Computed values

With r²SCAN, we obtain for an added Pt atom in a-Ta₄N₅ (largest-void insertion with ionic relaxation, mean of the per-site values) (remark: a learned potential made the glass) a QTAIM charge of Pt at the saddle point of the hop with the smallest migration barrier of -0.62 e, a volume assigned to platinum by Bader partitioning at the transition state of the lowest-activation-energy hop of 21.0 Å³, a magnetic moment of Pt at the saddle point of the lowest-barrier hop of 0.0 Bohr magnetons and a Pt nearest-neighbor distance in the transition state of the easiest hop of 2.18 angstrom.
Calculations on one Pt atom on a substrate-free 1H-NbS₂ single layer with an isolated S vacancy in the upper atomic plane of S (at the site where it settles coming from above) with rev-vdW-DF2 yield a net Bader charge of Pt of -0.59 e, a local magnetic moment on the Pt atom from Hirshfeld partitioning of 0.00 Bohr magnetons, a net spin moment of 0 Bohr magnetons and a shortest Pt-Nb distance of 2.58 angstrom.
Calculations on one Pt atom on free-standing monolayer 1H-TaS2 with two S vacancies, one in each face and as close as they can be (where it lands) with rev-vdW-DF2 yield a net Bader charge of Pt of -0.84 e, a local magnetic moment on the Pt atom from Hirshfeld partitioning of 0.00 Bohr magnetons, a net spin moment of 0 Bohr magnetons and a shortest Pt-Ta distance of 2.53 angstrom.
With r²SCAN+rVV10, we obtain for one Pt atom on free-standing pristine graphene (where it lands) a net Bader charge of Pt of 0.02 e, a local magnetic moment on the Pt atom from Hirshfeld partitioning of 0.00 Bohr magnetons, a net spin moment of 0 Bohr magnetons and a shortest Pt-C distance of 2.07 angstrom.
Calculations on Pt migration by the interstitial mechanism in HfN (Fm-3m) with r²SCAN yield a net Bader charge of the Pt atom in the transition state of -0.38 e, a μ(Pt) at the transition state of 0.0 Bohr magnetons, a transition-state relaxation volume of 29.7 Å³, a shortest Pt-N interatomic distance at the saddle point of 2.13 angstrom and a shortest Pt-Hf interatomic distance at the saddle point of 2.32 angstrom.
With r²SCAN, we obtain for the Ptᵢ defect in MoSi₂ (#139) a Pt Bader charge of -2.98 e, an atomic magnetic moment of platinum of 0.0 Bohr magnetons, a trace of the relaxation volume tensor of 28.2 Å³, a minimum Pt-Si distance of 2.19 angstrom and a minimum Pt-Mo distance of 2.67 angstrom.
With r²SCAN on r²SCAN+rVV10 geometries, we obtain for a Pt atom (bonded to 8 C) of intact adsorbed Pt(MeCp)Me3 on Ir(111), with a quarter layer of O in fcc hollows (2×2) (coverage 0.98 per nm²) a Bader atomic charge q(Pt) in the electronic ground state of 0.49 e, a final-state Bader charge of Pt, including the core-hole charge of 0.45 e and a ΔN_Bader of the adsorbate (core-hole state minus ground state, overestimates charge transfer) of 0.77.
Calculations on lone Pt atom on a substrate-free pristine 1T-PtS₂ single layer (at its final position after adsorption) with r²SCAN+rVV10 yield a net Bader charge of Pt of 0.08 e, a local magnetic moment on the Pt atom from Hirshfeld partitioning of 0.00 Bohr magnetons, a net spin moment of 0 Bohr magnetons, a shortest Pt-S distance of 2.15 angstrom and a shortest Pt–Pt interatomic distance of 2.55 angstrom.
Calculations on Pt on Co's site in CoSi2 (Fm-3m) with r²SCAN yield a Pt Bader charge of -2.41 e, an atomic magnetic moment of platinum of 0.0 Bohr magnetons, a trace of the relaxation volume tensor of 9.0 Å³ and a minimum Pt-Si distance of 2.45 angstrom.
With r²SCAN+rVV10, we obtain for Pt adatom on a free-standing 1T-HfSe₂ monolayer containing a single top-layer Se vacancy (adsorbed from below) a net Bader charge of Pt of -0.98 e, a local magnetic moment on the Pt atom from Hirshfeld partitioning of 0.00 Bohr magnetons, a net spin moment of 0 Bohr magnetons, a shortest Pt-Se distance of 2.56 angstrom and a shortest Pt-Hf distance of 2.58 angstrom.
With r²SCAN on r²SCAN+rVV10 geometries, we obtain for a surface Pt atom (bonded to 9 Pt, and to Ru of the adsorbate; level with the adsorbate-free surface's top heavy atom) beside the adsorbed product of the step Ru(dmbd)(CO)3 → Ru(dmbd)(CO)2* + CO* (dmbd = 2,3-dimethylbutadiene) on bare Pt(111) (coverage 0.94 per nm²) (remark: the program warned about the relaxation's electronic state; the product may have lower forms) a Bader atomic charge q(Pt) in the electronic ground state of -0.15 e and a final-state Bader charge of Pt, including the core-hole charge of -0.09 e.
With r²SCAN+rVV10, we obtain for isolated Pt atom on free-standing monolayer 1H-MoS₂ with one Nb-for-Mo substitution (at its final position after adsorption) a net Bader charge of Pt of 0.09 e, a local magnetic moment on the Pt atom from Hirshfeld partitioning of 0.19 Bohr magnetons, a net spin moment of 1 Bohr magnetons, a shortest Pt-S distance of 2.31 angstrom and a shortest Pt-Nb distance of 2.74 angstrom.
Calculations on the Pt_Ni defect in AlNi (#221) with r²SCAN yield a Pt Bader charge of -3.08 e, an atomic magnetic moment of platinum of 0.0 Bohr magnetons, a trace of the relaxation volume tensor of 6.0 Å³, a minimum Pt-Al distance of 2.55 angstrom and a minimum Pt-Ni distance of 2.86 angstrom.
Calculations on Pt adatom on free-standing O-doped 1H-MoSe₂ monolayer (one upper-face Se replaced by O) (at the site where it settles coming from above) with r²SCAN+rVV10 yield a net Bader charge of Pt of -0.12 e, a local magnetic moment on the Pt atom from Hirshfeld partitioning of 0.00 Bohr magnetons, a net spin moment of 0 Bohr magnetons, a shortest Pt-Se distance of 2.32 angstrom and a shortest Pt-Mo distance of 2.74 angstrom.
With r²SCAN on r²SCAN+rVV10 geometries, we obtain for a Pt atom (in C9H15Pt; bonded to 8 C) of the adsorbed product of the step Pt(MeCp)Me3 → C9H15Pt* + H* (Pt(MeCp)Me3 dissociates at a C-H bond of the ring's methyl) on adsorbate-free Ru (0001) facet (coverage 0.99 × 10¹⁴ cm⁻²) (remark: the product may have lower forms) a Bader atomic charge q(Pt) in the electronic ground state of 0.51 e.
With r²SCAN, we obtain for Pt on Cu's site at the intrinsic stacking fault on (111) in Cu (#225) a Bader charge of Pt at the site nearest the fault plane of -0.74 e, a shortest interatomic distance from Pt at the site adjacent to the fault plane (closest site) of 2.57 angstrom, a Bader charge of Pt far from the fault of -0.74 e, a distance between Pt and its closest neighboring atom, far from the fault of 2.569 angstrom and a relaxation volume Ω_rel in the bulk-like region distant from the fault of 4.9 Å³.
With r²SCAN, we obtain for migration of the Pt interstitial in CTi (#225) a net Bader charge of the Pt atom in the transition state of -0.24 e, a μ(Pt) at the transition state of 0.0 Bohr magnetons, a transition-state relaxation volume of 28.2 Å³, a shortest Pt-C interatomic distance at the saddle point of 1.86 angstrom and a shortest Pt-Ti interatomic distance at the saddle point of 2.23 angstrom.
Calculations on a Pt atom (bonded to 9 Pt at 2.71 to 3.12 Å and 1 Hf at 2.80 Å; 0.3 Å outside the electrode's outer plane) in a stack of monoclinic HfO2(010) between Pt(111) electrodes with r²SCAN (remark: one small model of the interface) yield a net atomic charge of Pt from Bader analysis of the ground state of -0.34 e.
Calculations on one Pt atom on a perfect GaSe monolayer without a substrate (at its final position after adsorption) with r²SCAN+rVV10 yield a net Bader charge of Pt of -0.45 e, a local magnetic moment on the Pt atom from Hirshfeld partitioning of 0.00 Bohr magnetons, a net spin moment of 0 Bohr magnetons, a shortest Pt-Ga distance of 2.32 angstrom and a shortest Pt-Se distance of 2.41 angstrom.